Computed values

Co2P2O7 (001) (P-1, no. 2) (2 O termination above Co, from the bulk band edges) was studied in hybrid DFT (HSE06), where its E_vac − E_VBM equals 7.95 eV. Within hybrid DFT (HSE06), a defect pair of a Mg-for-Hf substitution and a Nb-for-Hf substitution (Mg_Hf–Nb_Hf) in m-HfO2 is found to have a pair binding energy (EF at midgap, energy released on pairing) of 0.65 eV, a pair binding energy (EF at the CBM, energy released on pairing) of -0.39 eV and a pair binding energy (neutral defects, energy released on pairing) of 2.58 eV. WO3 (102) (P21/c, no. 14) (O termination above O and W, from the bulk band edges) was studied in hybrid DFT (HSE06), where its E_vac − E_VBM equals 9.83 eV. CrLiSi2O6 (010) (P21/c, no. 14) (half a layer of Li2O4 termination above CrSi2O2, O, O, O, O, CrSi2O2 and Li2O4, from the bulk band edges) was studied in r²SCAN+U, where its E_vac − E_VBM equals 7.79 eV. Within hybrid DFT (HSE06), S on F's site in AlF3 (Cmcm) (site 16h at 0.18 0.11 0.53) (remark: further charges may be stable) is found to have a trap level Et − Ev (3+/2+) of 1.29 eV, a trap depth Ec − Et (3+/2+) of 8.97 eV, a trap level Et − Ev (2+/+) of 2.61 eV, a trap depth Ec − Et (2+/+) of 7.65 eV, a trap level Et − Ev (+/0) of 3.47 eV and a donor ionization energy (+/0) of 6.78 eV. Within DFT (r2SCAN), the (10-11) surface of Ba5Ga2Al3Sn (P-6m2) (ending in half a plane of Ba over Al) is found to have a workfunction of 2.18 eV. Within r²SCAN+rVV10 with HSE06 band edges, a Cd vacancy defect (Vac_Cd) in AlCdSbS (R3m, no. 160) (remark: further charges may be stable) is found to have a trap level Et − Ev (-/2-) of 0.62 eV and a trap depth Ec − Et (-/2-) of 0.43 eV. Within r²SCAN with HSE06 band edges, a N-for-O substitution (N_O) in Nb2ZrZnO8 (P2, no. 3) (2e (0.28, 0.8, 0.81)) (remark: further charges may be stable) is found to have a number of unpaired electrons (q = +3) of 2, a number of unpaired electrons (q = +1) of 0.00, a number of unpaired electrons (q = 0) of 1 and a number of unpaired electrons (q = -1) of 0.00.